First-principles data

compound  space group  case  theory  ionisation energy [eV]
ThAsS  P4/nmm  (100) surface, 7.9 Å film  DFT-PBEsol  4.31
Ge3O4  Pbam  (010) surface plane, 8.4 Å film  DFT-HSE06  6.36
MgAgCl3  R-3  (11-20) surface, 13.0 Å film  SOGGA  6.84
ZrSn4S10  -  sheet  optB86b-vdW  6.76
Li2PtF6 (lithium hexafluoroplatinate(IV))  P4_2/mnm  (100) surface plane, 7.0 Å film  DFT-r2SCAN  8.15
GaAl4P4As  Cm  (010) surface plane, 3.9 Å film  r²SCAN+D4  6.12
PdCl2 (palladium chloride)  -  2D sheet  DFT-HSE06  7.64
ordered Si0.5Ge0.25Sn0.25  Fmm2  (100) surface plane, 12.1 Å film, hydrogen-capped  mTASK  4.58